r²SCAN predicts that Hf4NbZn3 (P4/mmm, tetragonal) has an average Bader charge of Hf of 0.95 e, an average Bader charge of Nb of -0.63 e and an average Bader charge of Zn of -1.06 e.